Calculated properties

With PET-OMat-S+D3(BJ) (machine-learned potential), we obtain for wurtzite zinc sulfide (shear strain of +4.5% between the [1-100] and [0001] directions) a lowest zone-center optical phonon frequency (negative if imaginary) of 68.55 cm^-1.

Calculations on PtZn3 in #25 with hybrid DFT (HSE06) yield a theoretical electronic band gap of 0.0 eV.